DFT results

DFT-r2SCAN gives the (01-12) surface of GaZr2(PO4)3 (R-3c) (ending in half a plane of GaO2 over PO2, from the bulk band edges) a CBM depth below vacuum of 2.77 eV.
DFT-r2SCAN predicts that a (10-11) slab of magnesium palladium oxide MgPdO3 (R3c, rhombohedral) (outermost layer O, subsurface Mg, O and Pd) has a work function Φ of 5.64 eV.
DFT-r2SCAN predicts that a (110) slab of niobium palladium phosphide Nb5Pd4P4 (I4/m, tetragonal) (outermost layer NbP, subsurface Pd and, on the other side, outermost layer Pd, subsurface Pd) has a surface energy averaged over both terminations of 1.58 J m-2 and a mean tensile surface stress averaged over in-plane directions of 1.9 N/m.
r²SCAN+U gives the (100) surface of Sr4Mn3O10 (Cmce) (ending in half a plane of O over 2 O and Sr4Mn3O4, from the bulk band edges) a valence band maximum below the vacuum level of 6.32 eV.
DFT-HSE06 gives Mg-site Li in magnesium silicide Mg2Si (Fm-3m, cubic) a (0/-) CTL above the VBM of 0.03 eV and a (0/-) CTL below the CBM of 0.54 eV.
DFT-r2SCAN predicts that a dilute V impurity in C14 Fe2Ta (remark: it replaces Fe; with a chemical potential of -0.05 eV for the replaced atom) has a heat of solution ΔH_sol from the pure element of -0.32 eV.
r²SCAN+rVV10 predicts that a random alloy of CuAlTe1.5S0.5 (I-42d) has a mean nearest-neighbour Cu–Te distance of 2.57 Å, a mean nearest-neighbour Cu–S distance of 2.36 Å, a mean nearest-neighbour Al–Te distance of 2.61 Å and a mean nearest-neighbour Al–S distance of 2.32 Å.
r²SCAN+rVV10 with HSE06 band edges predicts that La-site Mg in LaTlGeSe4 (Pbca, orthorhombic) (in the growth environment that most promotes this defect) has a formation energy (EF = Eg/2) of 0.55 eV.
r²SCAN+rVV10 with HSE06 band edges predicts that O-site N in C16H6O8Pb2 (C2/m, monoclinic) (8j site at (0.2, 0.19, 0.79), in equilibrium with the host's decomposition products) has a formation energy (EF = Eg/2) of 2.54 eV.
DFT-r2SCAN predicts that a (101) slab of Ti-Ir compound TiIr (P4/mmm, tetragonal) (outermost layer TiIr, subsurface TiIr) has a displacement of surface iridium atoms away from the middle of the slab of -0.19 Å and a displacement of surface titanium atoms away from the middle of the slab of 0.07 Å.
r²SCAN+rVV10 predicts that a (101) slab of copper zinc gallium telluride Cu2ZnGaTe4 (I-42m, tetragonal) (outermost layer Zn, subsurface Te) has a work function Φ of 4.46 eV.
r²SCAN with HSE06 band edges gives Ir vacancy in IrSbP (P21/c) (remark: further charges may be stable) a 0–0 transition energy for hole capture starting from charge state -1 of 0.77 eV, a lattice relaxation energy for hole capture by the -1 charge state of 0.11 eV, an average phonon energy for hole capture in charge state -1 of 26 meV, a lower bound on the HR factor for hole capture at charge -1 of 4.3, a classical hole capture barrier (q = -1) of 0.96 eV and a peak photon energy emitted if hole capture by the -1 charge state is radiative of 0.66 eV.
r²SCAN with HSE06 band edges gives Ti-site Li in anatase TiO2 a (2+/0) CTL above the VBM of 0.82 eV and a (2+/0) CTL below the CBM of 2.82 eV.
DFT-r2SCAN predicts that a (10-11) slab of calcium cadmium phosphide CaCd2P2 (P-3m1, trigonal) (outermost layer Cd, subsurface P) has a γ_surf of 0.54 J m-2.
DFT-HSE06 gives S-site N in TlI-type SnS (remark: By its imaginary polar vibration the perfect crystal would distort at 0 K, and these numbers are for the undistorted form) a (0/-) CTL above the VBM of 0.00 eV and a (0/-) CTL below the CBM of 0.57 eV.
r²SCAN+rVV10 with HSE06 band edges gives Li on Sr's site in SrBiS2F (P4/nmm) (in the growth that favours it most) (remark: further charges may be stable; By its imaginary polar vibration the perfect crystal would distort at 0 K, and these numbers are for the undistorted form) a formation energy (EF = Eg/2) of 1.49 eV.
DFT-HSE06 gives Cu-site Mg in wurtzite-stannite CdCu2GeS4 a (+/0) CTL above the VBM of 1.65 eV and a (+/0) CTL below the CBM of 0.02 eV.
DFT-r2SCAN gives a Si-on-C antisite defect neighboring Si-site Ge in 4H-SiC (P6_3mc, hexagonal) (remark: Ge_Si–Si_C(0) can rearrange into a lower defect) a minimum energy found with respect to the nearest pair for charge 0 and defect–defect distance 3.61 Å of 0.09 eV.
DFT-r2SCAN gives a (010) slab of lanthanum rhodium gallium silicide La3Rh4Ga2Si2 (Immm, orthorhombic) (outermost layer La3Rh4Ga2Si2, subsurface La3Rh4Ga2Si2) a work function Φ of 3.56 eV.
DFT-HSE06 gives Be4Te3Se (001) (P-4m2, tetragonal) (outermost layer a half-occupied layer of Be, subsurface Te, Be, Te, Be and Te, from the bulk band edges) a CBM depth below vacuum of 2.85 eV.
DFT-HSE06 gives a H interstitial defect in CuSCN (P6_3mc, hexagonal) a (+/0) CTL above the VBM of 0.28 eV, a (+/0) CTL below the CBM of 2.92 eV, a (0/-) CTL above the VBM of 1.11 eV and a (0/-) CTL below the CBM of 2.09 eV.
r²SCAN with HSE06 band edges predicts that O vacancy in Sr3Sc4O9 (R3) (site 9b at 0.01 0.57 0.03) (remark: The perfect crystal gains by a distortion that a defect or a carrier set off in another calculation, so it is probably unstable at 0 K, and these numbers are for the undistorted form) has an emission bandwidth at room temperature for hole capture by a center of charge +1 of 0.68 eV.
DFT-r2SCAN gives a (001) slab of Fe-Co compound Fe3Co (Cmcm, orthorhombic) (outermost layer Fe3Co, subsurface Fe3Co) a local magnetic moment of the topmost Fe atoms of 2.99 μB and a local magnetic moment of the topmost Co atoms of 1.96 μB.
r²SCAN+rVV10 gives C20H24N2O14Rb2 (001) (P-1, triclinic) (outermost layer H, subsurface HO2) a mean in-plane tensile surface stress of 0.3 N/m.
DFT-HSE06 predicts that a random solid solution of Zn0.75Mg0.25GeO3 (R-3, rhombohedral) has a calculated band gap with SOC of 4.70 eV, a calculated min. direct gap of 4.96 eV and a calculated band gap bowing parameter of 0.54 eV.
DFT-r2SCAN gives the Cu_Mo + Mo_Cu antisite pair in copper molybdenum oxide Cu3Mo2O9 (P-1, triclinic) (charge: 0) (remark: ends as another defect, in which an exchanged atom lies far from the site that it was given) a formation energy of a pair of neighbouring anti-site defects of 4.19 eV.
DFT-r2SCAN predicts that a (100) slab of strontium hafnium oxide Sr6HfO8 (Fm-3m, cubic) (outermost layer Sr2HfO4, subsurface O, from the bulk band edges) has a CBM depth below vacuum of 0.45 eV.
r²SCAN+U gives a random solid solution of LuNi0.5Co0.5O3 (Pnma, orthorhombic) a volume per atom of 10.2 Å3/atom.
r²SCAN+rVV10 gives a (21-34) slab of strontium calcium selenide SrCaSe2 (R-3m, rhombohedral) (outermost layer SrCaSe2, subsurface SrCaSe2) a mean in-plane tensile surface stress of 0.5 N/m.
DFT-HSE06 predicts that In vacancy in InVO4 (Cmcm) has a (-/3-) CTL above the VBM of 1.89 eV and a (-/3-) CTL below the CBM of 2.82 eV.
r²SCAN with HSE06 band edges gives Al-site Ge in α-Al2O3 (R-3c, rhombohedral) an emission bandwidth at room temperature for hole capture by a center of charge -1 of 0.83 eV.
DFT-r2SCAN gives Zn2Si2As3P (100) (C2, monoclinic) (outermost layer a half-occupied layer of As, subsurface ZnSi, from the bulk band edges) a valence band maximum below the vacuum level of 5.48 eV.